Simulation summary

| Compound | System | Functional | Remark | Result |
|---|---|---|---|---|
| gaseous SiH2(nPr)⁻ | singlet, anion of: dihydrido(propyl)silicon | ωB97X-D3(BJ) | - | Hirshfeld charge on the Si atom -0.34 e; Hirshfeld charge on each lone H on the central Si -0.16 e; Hirshfeld charge on the propyl ligand -0.34 e |
| gaseous SiCpMe2⁺ | singlet, cation of: (cyclopentadienyl)dimethylsilicon | ωB97X-D3(BJ) | - | Hirshfeld charge on the Si atom 0.54 e; Hirshfeld charge on the cyclopentadienyl ligand 0.38 e; Hirshfeld charge on each methyl ligand 0.04 e |
| gaseous SiF2(NH2)2 | name: diaminodifluorosilane | ωB97X-D3(BJ) | - | Hirshfeld charge on the Si atom 0.55 e; Hirshfeld charge on each F atom -0.21 e; Hirshfeld charge on each amido ligand -0.06 e |
| gaseous SiF(OMe)⁻ | doublet, anion of: fluoro(methoxo)silicon | ωB97X-D3(BJ) | the ion is at best metastable | Hirshfeld charge on the Si atom -0.32 e; Hirshfeld charge on the F atom -0.31 e; Hirshfeld charge on the methoxo ligand -0.38 e; Hirshfeld spin population on the Si atom 0.83; Hirshfeld spin population on the F atom 0.06; Hirshfeld spin population on the methoxo ligand 0.12 |